At the RPBE level, V2F (space group Fmmm) (remark: doubtful: it includes the strain energy of another functional's geometry) shows a ΔH_f of -0.8 eV atom⁻¹. At the LDA level, orthorhombic ZrHf₂Nb₂N₅ (space group Imm2, orthorhombic) (remark: doubtful: it includes the strain energy of another functional's geometry) shows a ΔH_f of -1.9 eV atom⁻¹. According to PBEsol, rhombohedral C₃Si₅ (space group R3m, rhombohedral) (remark: doubtful: it includes the strain energy of another functional's geometry) has a ΔH_f of 0.2 eV atom⁻¹. According to MACE-MPA-0 (machine-learned potential), trigonal SnSi₂ (space group P3m1, trigonal) has a ΔH_f of 0.1 eV atom⁻¹.